DFT results

Zn2HfSnO6 (space group P21/c) by r²SCAN (remark: doubtful: the cell and its end members may not have kept one structure) -> mixing energy relative to ZnHfO₃ and ZnSnO₃ in the Pnma structure 0.319 meV per atom